{"compound": "Fe-microcline (FeKO8Si3)", "method": "r²SCANh", "E_form [eV per atom]": -2.7}